Calculated properties

At the rev-vdW-DF2 level, the reaction CHCC* → CHC* + C* on Ru(10-11) (remark: not checked against measurements) shows a ΔE$_{r}$ (each adsorbed species calculated separately) of -0.85 eV.

At the r²SCAN+rVV10//rev-vdW-DF2 level, the surface reaction MoF$_{5}$(ads) + H(ads) → MoF$_{4}$(ads) + HF(ads) on Mo(110) (remark: this method puts whole depositions too far uphill) shows a ΔE$_{r}$ (each adsorbed species calculated separately) of 1.27 eV.

At the ωB97M-V//r²SCAN+rVV10 level, the reaction iPrOH → OiPr* + H* (by O-H scission, opening one of the surface's Si-O bonds; iPrOH = isopropanol) on amorphous SiO$_{2}$ with a methylated surface, used as a model of SiOCH, having 2.8 Si-CH$_{3}$ and 1.4 OH per square nanometer (in-plane cell area 1.45 nm²) (remark: not checked against measurements; one patch of a glass that a learned potential made; the slab may have a lower form) shows a reaction energy to the adsorbed products, relative to the separated reactants of -0.16 eV.